[harmonic transition-state theory on rev-vdW-DF2] RuO(CH2CHCHCH2)* dissociation into RuO* and CH2CHCHCH2* on Ru(10-15) (remark: this method missed its lab check on barriers): log10 of the backward rate constant in s⁻¹ (300 °C, per site at unit coverages) = 5.2